At the DFT (r2SCAN) level, a H_i-S_O pair in ZnO (charge +1, Cs symmetry, local vibrational mode: the 4th highest of 4 found about its light atoms, mostly of atoms other than the defect's H, in a phonon gap) (remark: further local modes may be missing) shows a share of the mode's kinetic energy (on an O 0.98 Å from the defect's H) of 0.63, a share of the mode's kinetic energy (on a nearby S) of 0.10, a share of the mode's kinetic energy (on a nearby Zn) of 0.07 and a share of the mode's kinetic energy (on the defect's H) of 0.03.